Calculated properties

Within DFT-PBE, KAs₄O₆I in #191 (under biaxial strain of +1.5% in the (0001) plane, other dimensions fixed) is found to have a hole mass (harmonic mean over directions) of 1.186 m_e, an energy relative to the unstrained cell of 4.233 meV/atom and a mean in-plane stress, positive in tension of 2.385 GPa.
Within DFT-PBEsol, TlLi₃H₈N₄ in #82 is found to have a formation energy of -0.43 eV per atom.
CaHgCl4 in P-4m2 was studied in PBE+D3(BJ), where its density equals 4.112 g/cm³, its mean distance to the nearest neighbour equals 2.634 Å, its lattice constant a equals 4.642 Å, its lattice constant c equals 7.168 Å and its mean distance from the Ca site to its 4 nearest neighbours equals 2.642 Å.
CrMoC₂ in #123 was studied in revPBE, where its magnetic moment equals 0.47 μB per atom.